Crystal  Space group  System  Functional  Remark  Result
Gd2Pd6In  P-3m1  -  hybrid DFT (HSE06)  -  magnetic moment per atom 1.60 μB per atom
CoNi2Cu3Al6  Pm  +1.5% biaxial strain in the (001) plane  hybrid DFT (HSE06)  -  DOS within ~0.4 eV of E_F 0.197 states/eV per atom; spin polarisation of the electronic states near the Fermi level -6.68 %; max. atomic spin moment m_s 1.338 μ_B
C6N6S3  P21, no. 4  -  DD-r2SCANH  -  theoretical bandgap energy 2.77 eV
Zr4Pt4SnGeSi2  Pm  -2.4% uniaxial strain along [001]  GW (G0W0@r2SCAN)  -  theoretical bandgap energy 1.45 eV
ZrGeW2Si2  Amm2, no. 38  -  PET-OMAD-S (machine-learned potential)  -  E_form -0.03 eV per atom
CaPdAl4  Cmcm  -  DFT (r2SCAN)  -  V/N 18.7 Å^3/atom
LuTaSe4  P2/c, no. 13  +3.6% shear strain between [001] and [010]  DFT (r2SCAN)  -  direction-averaged hole mass m_h (harmonic mean) 0.355 m₀; energy relative to the unstrained structure 2.471 meV atom⁻¹; shear stress 0.897 GPa
HgZnSSe  Cm, no. 8  -  DFT (r2SCAN)  -  E_form -0.53 eV per atom
InGa2  I4/mmm, no. 139  -  DFT-PBEsol  -  DOS within ~0.2 eV of E_F 0.413 states/eV per atom; mean magnitude of the group velocity on the Fermi surface 13.45 10⁵ m/s; C11 50.79 GPa; C12 50.92 GPa; C13 54.29 GPa; C33 56.74 GPa
C2H8ClNOPb  P-1, no. 2  -  PBEsol+D3(BJ)  doubtful: it includes the strain energy of another functional's geometry  E_form -0.15 eV per atom
Zr2IrSi2  Immm, no. 71  -  PET-OMat-S (machine-learned potential)  -  arithmetic mean of the Voigt and Reuss shear moduli 103.1 GPa; E_VRH 258.1 GPa; Poisson's ratio (Hill) 0.252; longitudinal sound speed in the polycrystalline material 6.055 km s⁻¹; shear sound speed (polycrystalline) 3.487 km s⁻¹; Debye temperature from elastic wave velocities 449.4 K
Pb5S3Se2  Immm, no. 71  -  DFT-PBEsol  -  lattice parameter along the a axis 4.227 Å; b 5.991 Å; unit-cell edge length c 21.15 Å; density ρ 7.998 g cm⁻³; avg. NN distance r_NN 2.962 Å
Hf4B2GeZn  P-6m2, no. 187  -  mBEEF  -  DOS within ~0.2 eV of E_F 0.582 states/eV per atom
MnBi2O6  P-31m, no. 162  -  PBEsol+DMFT  not the ground state  theoretical bandgap energy 0.00 eV
LaScOS2  P4/nmm, no. 129  -  MACE-MPA-0 (machine-learned potential)  -  arithmetic mean of the Voigt and Reuss shear moduli 40.22 GPa; E_VRH 103.3 GPa; C11 142.6 GPa; C12 50.70 GPa; C13 48.91 GPa; C33 138.1 GPa
AlMo  C2/m, no. 12  -  DFT (r2SCAN)  -  V/N 15.2 Å^3/atom
OsPt4Ni3  I4/mmm, no. 139  -  PBEsol+DMFT  -  largest screened d-shell local moment in the paramagnetic phase 0.357 μ_B; largest instantaneous d-shell magnetic moment 1.070 μ_B; quasi-particle mass in units of the bare band mass 1.523
YGaO3  P4mm, no. 99  on the lattice of BiGaO3  TASK  doubtful  direction-averaged hole mass m_h (harmonic mean) 1.017 m₀
AlPS2Se2  P1, no. 1  -  MACE-MPA-0 (machine-learned potential)  -  V/N 25.6 Å^3/atom
NaTbSe2  R-3m, no. 166  +3% biaxial strain in the (11-20) plane  DFT-PBEsol  -  magnetic moment per atom 1.50 μB per atom
SbAlPAs  I41md  -  PET-OMat-S (machine-learned potential)  -  V/N 20.7 Å^3/atom
C2H8IN  C2/m, no. 12  at 4.5 GPa  PET-OMAD-S+D3(BJ) (machine-learned potential)  doubtful: it relaxed to a cell whose proportions differ from the given one's by over 8%  V/N 8.2 Å^3/atom
Ge3Si2C  P3m1  +3% shear strain between [11-20] and [0001]  DFT (r2SCAN)  -  avg. NN distance r_NN 2.188 Å; minimum distance from C to its nearest neighbors 2.004 Å; distance from carbon to the furthest atom in its first coordination sphere 2.219 Å
Cs3VTe4  I-43m, no. 217  -  DFT-PBEsol  -  lowest zone-center optical phonon frequency (negative if imaginary) 29.10 cm⁻¹; birefringence Δn (n_e − n_o) 0.000